r²SCAN on r²SCAN+rVV10 geometries run on bare Ru(0001), surface Ru atom (bonded to H and 9 Ru; level with the adsorbate-free surface's top heavy atom; one of 7 alike) beside the adsorbed product of the step SiH2* → SiH* + H* (earlier: SiH4 dissociates at its bond to H, then the fragment gives H to the face), coverage 0.99 per nm² (remark: one H had left the Si atom beforehand, which the equation doesn't show; the product may have lower forms) finished: Ru Bader charge (ground state) = 0.03 e, Ru Bader charge (core-hole state, incl. hole charge) = -0.26 e
r²SCAN run on excess Ru atom in non-crystalline Ga₂O₃, in the -1 charge state, mean over the most stable site of each cell (remark: a learned potential made the glass; charge or spin leaves the guest in some cells) finished: net Bader charge of Ru = 0.70 e, total spin moment of the cell = 1 μB